DFT results

Cu2ZnSnSe4 (I-42m), O substituting for Se, 1 in 16 by TM (remark: doubtful: it includes the strain energy of another functional's geometry) -> substitutional energy -0.73 eV
orthorhombic Cd2ZnS2Te (100) (Imm2, #44), 4.1 Å film by r2SCAN+D4 -> E_vac − E_VBM 5.72 eV
tetragonal germanium (Ge) (P43212, #96), substitutional lithium (site 1 of 2), 1 in 48 by PET-MAD-S 1.6 (machine-learned potential) -> substitutional energy 0.74 eV
HCoOCl (P63mc), (11-20) surface, 4.9 Å film by PBEsol -> surface energy 0.25 J m⁻²
MgCd2STe2 (P3m1), (11-20) surface, 6.6 Å film by r2SCAN -> E_vac − E_CBM 3.62 eV
orthorhombic La2NiSb (010) (Pnma, #62), 11.2 Å film by r2SCAN -> work function φ 3.10 eV
tetragonal TiAlN (I-4m2, #119) by rMS-RPBEl -> N(E) within ~0.2 eV of E_F 0.605 states/eV per atom
tetragonal Ta2NbIr (P42/mmc, #131), neutral missing iridium atom, 32-atom cell by r2SCAN+SOC -> N(E) within ~0.4 eV of E_F 0.669 states/eV per atom
monoclinic Nb6Mo5Al (C2/m, #12), neutral missing molybdenum atom (site 2 of 3), 24-atom cell by PBEsol -> N(E) within ~0.4 eV of E_F 0.741 states/eV per atom
thortveitite-type scandium pyrogermanate (C2/m, #12), nickel-for-germanium substitution, 1 in 8 by r2SCAN -> substitutional energy 4.94 eV
monoclinic In3AlAs4 (Pm, #6), germanium-for-aluminum substitution (site 1 of 2), 1 in 4 by LDA (remark: doubtful: it includes the strain energy of another functional's geometry) -> substitutional energy 1.25 eV
orthorhombic Ga5Al3Sb8 (Amm2, #38), neutral missing gallium atom (site 2 of 3), 32-atom cell by HSE06 -> theoretical largest spacing between adjacent energy levels near the Fermi level 0.814 eV, theoretical occupied-unoccupied gap 0.000 eV
rhombohedral IrPt3Sb8 (R-3, #148) by r2SCAN -> mean atomic volume 22.8 A^3/atom
trigonal RbGeO6I (11-20) (P312, #149), 7.6 Å film by LDA (remark: doubtful: it includes the strain energy of another functional's geometry) -> surface energy 1.09 J m⁻²
tetragonal CaSc4Pd5 (110) (P4/mmm, #123), 7.0 Å film by PET-MAD-S 1.6 (machine-learned potential) -> surface energy 1.19 J m⁻²
trigonal Cd2Zn6S5Se3 (P3m1, #156), neutral interstitial zinc, 48-atom cell by MN12-SX (remark: doubtful: the cells may differ in a second way, such as a distortion that only some of them made, so their differences needn't come from the stated change) -> theoretical largest spacing between adjacent energy levels near the Fermi level 1.661 eV, theoretical occupied-unoccupied gap 0.110 eV
rhombohedral BaSrPdGa (11-20) (R3m, #160), 8.9 Å film by r2SCAN -> surface energy 0.56 J m⁻²
magnetite (Fe3O4) (Fd-3m) by PBEsol (remark: doubtful: the cells may be in different spin or electronic states, so their differences needn't come from the stated change) -> N(E) within ~0.4 eV of E_F 0.861 states/eV per atom, near-E_F spin polarization -94.00 %, largest atomic spin magnetic moment 3.148 μ_B [experimental value: ordered moment = 3.82 μB (for Fe, A site, polarized neutron diffraction)]
CrPd3Au2 (P2/m), Ag substituting for Pd (next to 6 Au, 2 Cr and 4 Pd), 1 in 12 by vdW-DF2 -> N(E) within ~0.4 eV of E_F 0.771 states/eV per atom, total spin magnetic moment of the cell 0.000 μ_B, largest atomic spin magnetic moment 3.229 μ_B
hexagonal Ti4AlSiC2 (11-20) (P-6m2, #187), 7.6 Å film by HSE06 (remark: doubtful: it includes the strain energy of another functional's geometry) -> surface energy 2.63 J m⁻²
orthorhombic Pd4BiAs3 (010) (Imm2, #44), 12.0 Å film by rev-vdW-DF2 (remark: doubtful: it includes the strain energy of another functional's geometry) -> surface energy 1.25 J m⁻²
trigonal WMoRu6 (10-10) (P-3m1, #164), 9.4 Å film by HSEsol -> theoretical bandgap energy 0.00 eV
Zr5NO2, (110) film, about 10 Å thick (on the ordered crystal's own axes), with Se for the outermost O by PBEsol -> mean nearest-neighbour distance 2.194 Å, thickness between the outermost atoms 10.15 Å, separation between a replacement atom and the closest atom in the rest of the thin film 2.570 Å
Rh2Al5 (P63/mmc), Zn substituting for Al (next to 8 Al and 4 Rh), 1 in 20 by r2SCAN -> unit-cell edge length a 7.873 Å, lattice parameter c 7.877 Å, average bond length at the dopant site (12 nearest neighbors) 2.798 Å, lattice volume change on a per-atom basis -0.146 %